crystal; symmetry; method; remark; alloy formation enthalpy from the Fm-3m parent compounds CdO and CdS [meV/atom]
Cd4O3S; #221; RPBE; doubtful: the cell and its end members may not have kept one structure; 128.5